Calculated properties

hydrogen interstitial (H_i) in the vicinity of the monolayer MoS₂/a-SiO₂ interface, on the a-SiO₂ side, 5.1 Å from interface 2, bonds: 1 O at charge +1, 1 Si at charge -1 | r2SCAN+rVV10 (remark: one site in one model; one charge is only metastable; its depth differs with its charge; the same calculation in HSE06 missed its lab check) | (+1/0) charge transition level above the VBM of monolayer MoS₂ 2.10 eV